DFT results

rock-salt sodium fluoride, -3% biaxial strain in the (111) plane / LDA / theoretical energy band gap 6.54 eV [experimental value: unstrained NaF (NaCl structure, Fm-3m): band gap 12.0 eV (approximate value)]
LuZnPO (R3̄m) / DD-RSH-CAM / theoretical energy band gap 2.02 eV